{"compound": "Si(001)-(2×1) surface terminated with hydrogen except at the reaction site", "system": "band of the Ge-H stretch of GeH bonded to Ge and two Si (one mode per cell) at the reacting site after the step NH3(g) → NH2* + H* (at the two atoms of one dimer (bare Ge and bare Ge)), supercell cross-section 2.4 nm²", "method": "r²SCAN+rVV10", "remark": "not checked against measurements; the product may have lower forms", "integrated IR absorption intensity per cell, polarised along the surface normal [km/mol]": 23}
{"compound": "the gas-phase oxidative addition Mo(CO)5 + H2S → MoH(SH)(CO)5", "method": "transition-state theory with Eckart tunneling on ωB97M-V//ωB97X-D3(BJ)", "remark": "this method missed its lab check on rates; overstated, as the saddle lies below the reactants; may be far slower at low pressure", "log10(k_∞/k_coll) at 100 °C": -3.6, "log10(k_∞/k_coll) at 200 °C": -3.6, "log10(k_∞/k_coll) at 300 °C": -3.6, "log10(k_∞/k_coll) at 400 °C": -3.5}
{"compound": "wurtzite Al0.67Sc0.33N with C on 2.08% of the anion sites and O on 2.08% of the anion sites", "system": "stress-free, one quasi-random Al32Sc16CN46O cell, lowest unconstrained path found for polarization reversal in 48 formula units", "method": "r²SCAN+rVV10", "remark": "not checked against measurements", "switching barrier E_b [meV per formula unit]": 65.7}
{"compound": "hydroxylated α-cristobalite SiO2(101) (single silanols, 4.9 OH/nm²)", "system": "reaction O-Si(OH)(OEt)2* + H2O → O-Si(OH)2(OEt)* + EtOH (co-reactant's ligand exchange; following O-H* + Si(OEt)4 → O-Si(OEt)3* + EtOH and then O-Si(OEt)3* + H2O → O-Si(OH)(OEt)2* + EtOH; the grafted Si is bonded to one O of the surface), slab area 1.63 nm² per cell", "method": "r²SCAN+rVV10", "highest occupied level of the slab relative to the vacuum level before the reaction [eV]": -7.20, "energy of the slab's lowest unoccupied state relative to the vacuum level before reaction [eV]": -1.26, "change in the supercell dipole moment along the outward surface normal from the pre-reaction surface to the TS [e Å]": 0.13}
{"compound": "amorphous indium tin oxide (In:Sn = 9:1 in atomic ratio) with interstitial hydrogen", "system": "153-atom cell, configuration 6, Fermi energy at the conduction band edge, ½H2 reference", "method": "DFT-HSE06", "remark": "a learned potential made the glass; not checked against measurements", "lowest defect formation energy over all sites, charge state +1 [eV]": -1.89, "formation energy E_f at the most favorable site for charge -1, with the -1 state restricted to the hydride [eV]": 1.26}
{"compound": "pristine Ru(0001) slab", "system": "band of the Si-C stretch of CH3 bonded to Si (the lower in wavenumber of 2 such; one mode per cell) at the reacting site after the step SiMe3* → SiMe2* + Me* (earlier: SiMe3(NMe2) dissociates at its bond to NMe2), supercell cross-section 1.0 nm²", "method": "DFT-PBEsol", "remark": "not checked against measurements; the product may have lower forms", "integrated IR absorption intensity per cell, polarised along the surface normal [km/mol]": 0.2}
{"compound": "bixbyite indium(III) oxide", "system": "Mn-for-In substitution (Mn_{In}), In site surrounded by 6 O atoms averaging 2.19 Å away, m_tot(q = +1) = 3 μB, m_tot(q = 0) = 4 μB, q = +1 not in its ground-state configuration", "method": "DFT-HSE06", "remark": "the host also self-traps holes; such energies were too low in their lab check", "vertical transition energy for radiative hole capture, initial charge state 0 [eV]": 0.36}
{"compound": "amorphous In-Zn oxide (In:Zn = 1:5)", "system": "O atom (neighbours Zn at 1.92 Å (which has 4 O), Zn at 2.01 Å (4 O), Zn at 2.07 Å (4 O), Zn at 2.12 Å (5 O)), defect-free, quenched sample 6, 1 eV broadening, energy scale calibrated to ZnO's measured peak", "method": "r²SCAN with a full core hole", "remark": "not checked against measurements; a learned potential made the glass", "absolute height of the 1st of 3 peaks in the oxygen K-edge absorption spectrum [Mb]": 1.26, "O K-edge XAS peak cross-section (peak 2 of 3) [Mb]": 0.62, "O K-edge absorption cross section at the 3rd of 3 peaks [Mb]": 0.47}
{"compound": "amorphous Ga-Zn oxide (Ga:Zn = 1:1)", "system": "O atom (neighbours Ga at 1.81 Å (which has 4 O), Zn at 1.87 Å (4 O), Zn at 2.07 Å (5 O); 2.63 Å from the defect) at an O vacancy (charge +2; the missing O was bonded to 2 Ga and 2 Zn; nearest metals Ga at 2.2 Å, Zn at 2.4 Å, Zn at 2.5 Å, Ga at 2.6 Å and Ga at 3.2 Å)", "method": "LAK with a full core hole on r²SCAN geometries", "remark": "such values missed their lab check; a learned potential made the glass", "ΔE_onset (O K-edge XAS, relative to the same atom without the defect) [eV]": -0.67, "change in oxygen K-edge X-ray absorption centroid energy from that of the same atom without the defect [eV]": -0.28}
{"compound": "hydroxylated α-Al2O3(0001) slab carrying 15.3 bridging OH groups per square nanometer of surface", "system": "C atom (bonded to 3 H and C; one of 5 alike) of intact adsorbed Ta(OEt)5, adsorbed at a surface density of 0.73 × 10¹⁴ per cm²", "method": "r²SCAN ΔSCF on r²SCAN+rVV10 geometries", "remark": "its lab check passed, but had no case like this", "C 1s core-level binding energy (CLBE, from the surface's pre-adsorption vacuum level, aligned to one measured peak) [eV]": 289.46}
{"compound": "wurtzite AlN alloyed with Ca and Sn at 12.5% and 12.5% of the cation sites, respectively", "system": "σ = 0, Al36Ca6Sn6N48 SQS (one configuration), homogeneous P reversal, wurtzite → h-BN-like → inverted wurtzite", "method": "r²SCAN+rVV10", "anion switching displacement relative to the cations (mean) [angstrom]": 1.192, "effective charge per anion over the polarisation reversal path [e]": -3.00}
{"compound": "intermediate of the gas-phase ligand exchange Ta(N(CH3)2)5 + SiH2Cl2 → Ta(N(CH3)2)4Cl + SiH2ClN(CH3)2", "system": "spin multiplicity 1, containing both the breaking and the forming bonds", "method": "PW6B95-D3(BJ)//ωB97X-D3(BJ)", "remark": "not checked against measurements", "enthalpy at 298 K with respect to the infinitely separated reactants [kJ/mol]": -33.0}
{"compound": "indium zinc oxide (amorphous, 2 In per 1 Zn)", "system": "H atom (neighbours Zn at 1.66 Å (which has 3 O), In at 1.85 Å (5 O); nearest O at 2.36 and 2.42 Å) at an O vacancy with one H 4.4 Å away (charge -1; as H on metal; the missing O was bonded to 2 In and 2 Zn; the metals nearest to the vacant site are In at 1.8 Å, In at 2.0 Å, Zn at 2.2 Å, Zn at 3.2 Å and In at 3.5 Å)", "method": "HSE06 on r²SCAN geometries", "remark": "such values missed their lab check, which had only other elements; a learned potential made the glass; the structure isn't a minimum in HSE06; it may ionize in a larger cell; metals trap two of the electrons, and in HSE06 such forms are almost never as stable as charge +1", "²H quadrupole coupling C_Q (eQV_zz/h) [MHz]": 0.053, "quadrupolar asymmetry parameter η_Q": 0.88}
{"compound": "product complex of the gas-phase ligand exchange V(N(CH3)2)4 + AlH3 → VH(N(CH3)2)3 + AlH2(N(CH3)2)", "system": "spin doublet", "method": "r²SCAN-D4//ωB97X-D3(BJ)", "remark": "not checked against measurements", "enthalpy at 298 K with respect to the infinitely separated reactants [kJ/mol]": -130.0}
{"compound": "reaction CoCp2* → Co(cyclo[CCHCHCHCH])(Cp)* + H* on Co/Si-terminated CoSi(100) precovered with 10.2 H per nm²", "system": "cell cross-section 1.56 nm^2", "method": "harmonic transition-state theory on rev-vdW-DF2", "remark": "this method missed its lab check on clean surfaces' barriers; includes a transfer of charge that depends on the cell, and is probably overstated; may be too fast, as any rise to the separated fragments isn't counted", "lg(k_fwd/s⁻¹) at 200 °C": 8.6, "lg(k_fwd/s⁻¹) at 300 °C": 9.2, "lg(k_fwd/s⁻¹) at 400 °C": 9.6}
{"compound": "In-Ga-Zn oxide (amorphous, 1:3:6 metal atomic ratio)", "system": "Ga atom (bonded to 4 O; 3.75 Å from the defect) at an O vacancy (charge 0; the missing O was bonded to 1 Ga and 3 Zn; nearest metals Ga at 1.4 Å, Zn at 1.7 Å, Zn at 1.8 Å, Zn at 2.5 Å and Zn at 3.5 Å)", "method": "LAK on r²SCAN geometries", "remark": "such values missed their lab check; a learned potential made the glass; the sign means little, as η is near 1", "⁷¹Ga C_Q [MHz]": 15.7}